Calculated properties

formula; symmetry; system; theory; remark; surface energy [J/m²]
CdTe; Pnma; (100) surface, 14.1 Å film; PBEsol+D3(BJ); doubtful: it includes the strain energy of another functional's geometry; 0.29
(100) WFe2Ni surface; I-4m2; 5.4 Å thin film; HSEsol; doubtful: it includes the strain energy of another functional's geometry; 2.79
(110) Sr2Ca2In2N surface; I4_1/amd; 3.6 Å thin film; r²SCAN+D3(BJ)-ATM; doubtful: it includes the strain energy of another functional's geometry; 0.71
ScAu2Al; Fm-3m; (110) surface, 4.6 Å film; r2SCAN; -; 1.17